Pb₂Si₃ [C2/m], lattice fixed to that of Sn₂Si₃ / r²SCAN / avg. NN distance r_NN 2.439 Å / average Pb-site bond length (4 nearest neighbors) 2.712 Å
ordered YTe₀.₅Se₀.₅ [R3m], +1.5% strain along [11-20], no Poisson relaxation / r²SCAN / avg. NN distance r_NN 2.917 Å / minimum distance from Y to its nearest neighbors 2.827 Å / maximum first-shell bond length around yttrium 3.165 Å
Sr₂TiNbO₆ [I4/m], lattice fixed to that of Sr₂AlNbO₆ / PBEsol / avg. NN distance r_NN 2.066 Å / average Ti-site bond length (6 nearest neighbors) 1.936 Å
LaYSbC₂ [I4mm], lattice fixed to that of LaYSbO₂ / r²SCAN / avg. NN distance r_NN 2.594 Å / average C-site bond length (4 nearest neighbors) 2.422 Å
ZrSn₂S₃Se₃ [P3m1], lattice fixed to that of ZrPt₂S₃Se₃ / r2SCAN+D3(BJ) / avg. NN distance r_NN 2.587 Å / average Sn-site bond length (6 nearest neighbors) 2.569 Å
BaCaMg [I4mm], lattice fixed to that of BaCaZn / r²SCAN / avg. NN distance r_NN 3.392 Å / average Mg-site bond length (12 nearest neighbors) 3.603 Å
Sn3Cu2In [P-6m2], on the lattice of Ag3Cu2In / r²SCAN / avg. NN distance r_NN 2.655 Å / average Sn-site bond length (12 nearest neighbors) 2.953 Å
2H-tin disulfide, shear strain of +2.25% between the [0001] and [11-20] directions / HSE06+D3 / avg. NN distance r_NN 2.555 Å / minimum distance from Sn to its nearest neighbors 2.555 Å / maximum first-shell bond length around tin 2.559 Å
Ag2ZnPbS4 [I-4], -1.5% biaxial strain in the (001) plane, other dimensions held / r²SCAN / avg. NN distance r_NN 2.391 Å / minimum distance from Ag to its nearest neighbors 2.512 Å / maximum first-shell bond length around silver 2.515 Å
Ti₂Mg [Cmcm], lattice fixed to that of Ti₂In / r²SCAN / avg. NN distance r_NN 2.817 Å / average Mg-site bond length (12 nearest neighbors) 2.985 Å
NbRhIr₂ [P4/mmm], lattice fixed to that of NbRhCo₂ / r²SCAN / avg. NN distance r_NN 2.611 Å / average Ir-site bond length (12 nearest neighbors) 2.617 Å
CaCuO₂ [C2/m], lattice fixed to that of CaAuO₂ / PBEsol / avg. NN distance r_NN 2.019 Å / average distance from the Cu site to the atoms in its nearest-neighbour shell 1.897 Å